formula; space group; system; functional; remark; result
interstitial Ir in amorphous WO3; -; charge +2, Fermi level at mid-gap, mean over cells' lowest sites; HSE06 on r2SCAN geometries; "not checked against measurements; a learned potential made the glass; the glass settled further in some cells; charge or spin leaves the guest in some cells"; solution energy (against a free Ir atom) -7.54 eV
tetragonal ordered In0.5Al0.5P; P-4m2; Si_i defect; r2SCAN with HSE06 band edges; "a lower state may be missing; such peaks were too low in GaN"; emission peak if radiative (electron capture at charge +1) 0.75 eV
wz-CdSe (P6_3mc) with 1.39% Al substitution on the Cd sublattice, 2.4×10²⁰ cm⁻³; -; periodic array of neutral dopants, at the undoped r2SCAN+rVV10 lattice, no spin-orbit coupling; r2SCAN meta-GGA; not checked against measurements; "Fermi level above the conduction band edge (undoped host with as many electrons in rigid bands) 0.813 eV; density of states at the Fermi level (undoped host with as many electrons in rigid bands) 6.7e+20 per eV per cm³"
MFM capacitor at V = 0 (film: Pca21 Hf0.5Zr0.5O2 (001), both electrodes: TiN (111) with Ti termination); -; 8 cation planes thick, ordered alloy, rock-salt TiN strained to fit the film, single domain, polarization counted from cubic fluorite, with Ge in place of all the outermost cations at its top interface; RPBE on r2SCAN+rVV10 geometries; "not checked against measurements; an interface reacted"; "difference between the polarities in the two interfaces' mean electron barrier (polarized up minus down) -0.03 eV; energy difference between the polarities (polarized up minus down) -1.21 J/m²"
cubic CaO (calcium oxide); Fm-3m; in shear on (110) along [1-10], other stresses relaxed; r2SCAN meta-GGA; -; "strain normal to the plane (at 1.4% shear strain) 0.0 %; strain normal to the plane (at 3.5% shear strain) 0.2 %; strain normal to the plane (at 7% shear strain) 0.6 %; strain normal to the plane (at 10.5% shear strain) 1.4 %"
reaction 5 Sc(MeCp)3(g) + 9/2 SiCl4(g) → Sc5Si3(s) + 15 cyclo[C(CH2)CHCHCHCH](g) + 3/2 SiCl2(g) + 15 HCl(g); -; -; r2SCAN+rVV10//rev-vdW-DF2; this method missed its lab check, putting depositions too far uphill; "electronic reaction energy 48.29 eV; reaction free energy with each gas at 1 bar (200 °C) 29.65 eV; reaction free energy with each gas at 1 bar (300 °C) 26.30 eV; reaction free energy with each gas at 1 bar (400 °C) 22.96 eV"
amorphous Y2O3; -; reaction Y-O + NH3 → Y-NH2 + H-O of one molecule with one Y-O bond, lowest found in a search over such bonds; r2SCAN+rVV10; "this method missed its lab check on reaction energies; a learned potential made the glass; the search is unsure in glasses with a metal; includes a lasting rearrangement of the glass"; reaction energy (from the free gas and the empty glass, negative if favourable) -0.62 eV
rocksalt lead selenide; Fm-3m; Bi_Se defect; HSE06 hybrid DFT; -; "distance from the Bi atom to its nearest neighbour, Pb (charge -1) 3.10 Å; displacement of the Bi atom from the lattice site (charge -1) 0.01 Å"
SiMe3Cl adsorbed on Ge(110), with one H on each top Ge atom; -; coverage 0.74 per nm², intact; rev-vdW-DF2//r2SCAN+rVV10; not checked against measurements; adsorption energy (negative if bound) -0.29 eV
N(CH3)2 ligand dissociation Al(N(CH3)2)3* → Al(N(CH3)2)2* + N(CH3)2* on the Al/Ni-terminated (110) surface of NiAl at a CO precoverage of 8.5 nm⁻²; -; 1.64 nm² cell; harmonic transition-state theory on r2SCAN+rVV10//rev-vdW-DF2; "the same calculation in rev-vdW-DF2 missed its lab check on clean surfaces' barriers; the surface itself rearranges; any barrier to entering the layer is left out; may be too fast, as any rise to the separated fragments isn't counted"; log10 of the reaction probability per collision from the gas (300 °C, if the layer doesn't block it) -10.4
amorphous In-Ga-Zn oxide (In:Ga:Zn = 3:1:1); -; "Ga atom (neighbours O at 1.86, 1.88, 1.95, 1.97 and 2.12 Å; nearest metal In at 2.97 Å; 2.2 Å from the defect) at an O vacancy (charge +2; the missing O was bonded to 1 In and 2 Ga; nearest metals Ga at 2.1 Å, Ga at 2.2 Å, In at 2.8 Å, In at 3.4 Å and In at 3.5 Å)"; HSE06 on r2SCAN geometries; "such values missed their lab check; a learned potential made the glass"; "quadrupole coupling C_Q of ⁷¹Ga 21.2 MHz; field-gradient asymmetry η 0.52"
cubic GaP (gallium phosphide); F-43m; P recoil, bonded to 4 Ga, 144-atom cell at 0 K, kicked about 3° off [110], 33° from pointing at a bonded neighbour, on a line that passes 0.2 Å from the P atom 3.9 Å ahead, one trajectory after a recoil of 15.7 eV; r2SCAN molecular dynamics; -; "distance of the struck atom from its site (at 3.43 fs) 0.34 Å; distance of the struck atom from its site (at 5.79 fs) 0.56 Å; distance of the struck atom from its site (at 8.31 fs) 0.78 Å; distance of the struck atom from its site (at 12.7 fs) 1.10 Å; distance of the struck atom from its site (at 17.69 fs) 1.38 Å; distance of the struck atom from its site (at 25.9 fs) 1.83 Å"
boron-doped InP (F-43m) with a dopant concentration of 3.1×10²⁰ atoms/cm³ (1.56% of the indium replaced); -; periodic array of neutral dopants, at the undoped r2SCAN+rVV10 lattice, no spin-orbit coupling; r2SCAN meta-GGA; the same calculation in HSE06 missed its lab check; calculated change in the band gap on doping (between the host-like band edges) -0.091 eV
monoclinic zirconia; -; Ru_Zr defect, charge 0, spin 1, about C1 symmetry, nucleus: Ru with 6 O at 1.89 to 2.17 Å, part of the defect and with the most spin; r2SCAN on HSE06 geometries; "transition-metal guests' couplings missed their lab check; the orbital term is left out, and may be large"; "isotropic ¹⁰¹Ru hyperfine coupling a 76.3 MHz; axial ¹⁰¹Ru hyperfine coupling b (A∥ = a + 2b) -18.1 MHz"
initially clean Mo(110) surface with Cl at a coverage of 7.2 × 10¹⁴ cm⁻²; -; recoil ejection of Cl from the surface, kick along the outward normal to the Cl atom, which has 3 Cl-Mo bonds to the surface and is outermost, 0.84 nm² cell at 0 K; r2SCAN+rVV10 on r2SCAN geometries; the same calculation in r2SCAN missed its lab check on differences between elements' cohesive energies; frozen-atom removal energy (to take neutral Cl far away with every atom frozen) 4.37 eV
AlN (aluminum nitride); -; Va_N-Be_Al pair, charge +1, spin 1/2, about Cs symmetry, nucleus: Al with 4 N at 1.88 to 1.91 Å, 3.11 Å from the atom with the most spin; HSE06 hybrid DFT; -; "quadrupole coupling eQVzz/h of ²⁷Al -2.71 MHz; field-gradient asymmetry η 0.24; net spin on the atom (in its Voronoi cell) 0.005 electrons; net s spin on the atom (in its PAW sphere) 0.001 electrons; net p spin on the atom (in its PAW sphere) -0.001 electrons"
hexagonal GaN (gallium nitride); P6_3mc; (10-10) cleavage with O occupying interstitial sites on the fracture plane, wurtzite structure, 1.51 O per nm² or 1 per 4 primitive cells of the plane, neutral cell, cut between atomic planes 1.84 Å apart, with Ga and N outermost on both sides, with O on the relaxed surface after cleaving; r2SCAN meta-GGA; -; "Bader charge of O -0.74 e; shortest O-N distance 1.524 Å; height of O above the outermost host atom 1.20 Å"
polar orthorhombic (Pca21) ZrO2 with Zn on 3.12% of the cation sites and compensating vacancies on 1.56% of the O sites; -; (001) film at +2% biaxial strain, one quasi-random Zr31ZnO63 cell; r2SCAN+rVV10; -; "volume per cation site 34.88 Å³; mean polar displacement of the anions from their fluorite sites 0.244 Å; mean in-plane stress (positive if tensile) 7.5 GPa"
Zr(NMe2)4 adsorbed on bare In0.5Ga0.5As(110); -; coverage 0.51 per nm², intact; r2SCAN+rVV10; "this method missed its lab check; the alloy is an ordered stand-in"; adsorption energy (negative if bound) -2.18 eV
gaseous ZrBr2; -; name: zirconium dibromide; binary-encounter-Bethe (BEB) theory on G0W0 levels//ωB97X-D3(BJ); not checked against measurements; "peak total electron-impact ionization cross section 14.3 Å²; electron energy at the peak of the ionization cross section 58 eV"
perovskite (SrTiO3)_8 cell with 1 O missing and Er occupying 2 of the Ti positions; -; lowest arrangement found, stress-free, space group P1; DD-PBE0 on r2SCAN+rVV10 geometries; "not checked against measurements; 4f levels left out"; calculated band gap 4.81 eV
amorphous mixed oxide of indium, gallium and zinc in the atomic proportions 3:2:1; -; "In atom (bonded to 6 O; to 5 O without the defect; 2.86 Å from the defect) at interstitial H (charge +1; as a hydroxyl; nearest metals Ga at 2.4 Å, Ga at 2.6 Å, Ga at 2.6 Å, In at 2.6 Å and In at 2.9 Å)"; HSE06 on r2SCAN geometries; "such values missed their lab check, which had only other elements; a learned potential made the glass"; quadrupole coupling C_Q of ¹¹⁵In 200 MHz
gas-phase ion-pair formation e⁻ + Hf(OMe)4(OMe2) → Hf(OMe)3(OMe2)⁺ + OCH3⁻ + e⁻; -; -; r2SCAN-D4//ωB97X-D3(BJ); not checked against measurements; thermochemical threshold energy at 0 K 7.63 eV
two-dimensional MoS2 monolayer; -; one impact of a neutral 50 eV Ar atom, incident at 75° from the normal, on a line that passes 1.18 Å from S at the top and 0.63 Å from S at the top, slab at 0 K; r2SCAN molecular dynamics; "not checked against measurements; one trajectory, not a mean"; number of the slab's bonds left broken 0.00